Calculated properties

| Formula | Space group | Case | Method | Result |
|---|---|---|---|---|
| AlInSc3N5 | R3m | +1.5% (10-10) biaxial strain, out-of-plane dimension fixed | PET-MAD-S 1.6 (machine-learned potential) | strain energy per atom 7.686 meV atom⁻¹; avg. in-plane stress (+ = tension) 7.218 GPa |
| CdZnCu4O8 | F-43m | - | HSE06 | maximum atom-resolved spin moment 0.994 Bohr magnetons |
| WTa2SiC4 | P3m1 | +2.25% (0001) biaxial strain, out-of-plane dimension fixed | MS-PBEl | density of states N(E) averaged over approximately EF ± 0.2 eV 0.494 states/eV per atom |
| TiZrN2 | C2 | - | r2SCAN | enthalpy of formation -1.89 eV atom⁻¹ |
| Ca2ZrO2Se2 | I4/mmm | - | PBEsol | mh* (harmonic average over directions) 0.369 m_0; Hill-averaged shear modulus GH 54.96 GPa; VRH Young's modulus 135.5 GPa; elastic constant C11 230.8 GPa; elastic constant C12 71.72 GPa |
| Pb4Mg2Se5Te | P-3m1 | +1.2% biaxial strain in the (11-20) plane | HSE06 | calculated bandgap energy 0.76 eV |
| Mg5ZnSe3Te3 | P3m1 | +1.5% biaxial strain in the (11-20) plane, other dimensions held | HSE06 | conduction-band effective mass 0.19 m_0 |
| RuGe4 | P3121 | - | PBEsol | lowest ω_opt(Γ) (< 0 if imaginary) 73.71 1/cm |
| Hg10Au3AgMg2 | Cm | - | PBEsol | atomic volume 21.5 Å³ per atom |
| C6H5N3OS | P21 | P = 4 GPa | HSE06+D3(BJ) | calculated minimum direct energy gap 3.367 eV |
| Ga4PBi3 | P-43m | in the Ga4AsBi3 lattice | r2SCAN | optical reflectivity at a wavelength of 589 nm 38.49 %; n(589 nm) 3.652; k at 589 nm 1.452; n(193 nm) 0.903; k at 193 nm 2.193 |
| Zr4Cu3 | I4/mmm | - | PET-OMAD-S (machine-learned potential) | enthalpy of formation -0.14 eV atom⁻¹ |